Compound & Case & Method & Remark & QCC C_Q for Zn-67 [MHz] \\
\hline
underdense amorphous InGaZnO$_4$ of density 4.75 g/cm³ & Zn atom (bonded to 4 O; 3.52 Å from the defect) at an O vacancy holding one H (charge +1; as H on metal; the missing O was bonded to 2 In, 1 Ga and 1 Zn; nearest metals Ga at 2.0 Å, In at 2.0 Å, In at 2.5 Å, Zn at 2.8 Å and Zn at 3.5 Å) & HSE06 on r2SCAN geometries & such values missed their lab check; a learned potential made the glass & -19.3 \\